crystal	symmetry	method	rigidity modulus [GPa]	E [GPa]
InGeSiAs	Pmn21	r²SCAN+rVV10	42	105
NaBi3S5	C2/m	r²SCAN+rVV10	25	61
ThBiSb	I4/mmm	r²SCAN+rVV10	36	93
monoclinic Al₂Nb₂ZrHf₃	Pm, #6	DFT (r2SCAN)	48	127
trigonal LuDyO₂S	P3m1, #156	DFT (r2SCAN)	74	188
rhombohedral Ga₄ZnAs₄S	R3m, #160	DFT (r2SCAN)	45	112
Ti₅Si₂C₃ MAX phase	-	DFT-PBEsol	143	342
TaVNiB2	Imm2	DFT (r2SCAN)	198	482
beta-YF₃	-	DFT (r2SCAN)	56	145
TcIrSi3	P-4c2	DFT (r2SCAN)	126	319
Tc2Os3C	P-3m1	DFT (r2SCAN)	253	626
cubic Bi₃Sr	Pm-3m, #221	r²SCAN+rVV10	14	39
rhombohedral Sc₃S₂Cl₂	R-3m, #166	DFT (r2SCAN)	18	45
trigonal Mg₂ErS₃	P-3m1, #164	DFT (r2SCAN)	55	136
triclinic As₂O₂S	P1, #1	r²SCAN+rVV10	7	18
monoclinic Ta₃YO₉	P2₁/m, #11	DFT (r2SCAN)	93	231